First-principles data

formula; space group; method; result
Pb2SeS; R-3m; r²SCAN+rVV10; cell volume per atom 27.6 Å³ per atom
Ra2SbSe; I41/amd, No. 141; r2SCAN; "ρ 5.82 g/cm3; atomisation energy per atom 3.47 eV atom⁻¹"
TaCrO4; I41md, No. 109; PBE+U; net spin moment 0.50 μ_B/atom
Cu2ScSi2; I4/mmm, No. 139; r2SCAN; net spin moment 0.00 μ_B/atom
FeBaRaTeO6; I-4m2, No. 119; r²SCAN+U; formation energy -2.23 eV atom⁻¹
Ta5WSe3; Pmmn; r2SCAN; formation energy -0.47 eV atom⁻¹
Lu3Ni2Tl4; P-6; r2SCAN; formation energy -0.31 eV atom⁻¹
Li2CaMo2N4; R-3m; HSE06; calculated band gap Eg 0.71 eV